Within DFT (r2SCAN), a Zn atom (neighbours O at 1.97, 1.98 and 1.99 Å; nearest metal Ga at 2.89 Å; 1.79 Å from the defect) at an O vacancy holding one H (charge 0; as H on metal; the missing O was bonded to 1 Ga and 2 Zn; nearest metals Ga at 1.7 Å, Zn at 1.8 Å, Zn at 1.8 Å, In at 3.1 Å and Zn at 3.5 Å) in InGaZnO4 in a low-density amorphous state at 5.24 g/cm³ (remark: a learned potential made the glass; it may ionize in a larger cell; this form is never the stable one in HSE06) is found to have a net s spin on the atom (in its PAW sphere) of 0.063 electrons, a net p spin on the atom (in its PAW sphere) of 0.046 electrons and a net d spin on the atom (in its PAW sphere) of 0.002 electrons.